First-principles data

When SnBa₃Si₃Se (space group Cmce, #64) (non-spin-polarized) is calculated with r2SCAN+rVV10, the formation energy is -1.0 eV/atom. When ZrNS (space group R3̄m, #166) is calculated with DFT-r2SCAN, the volume is 16 Å³/atom.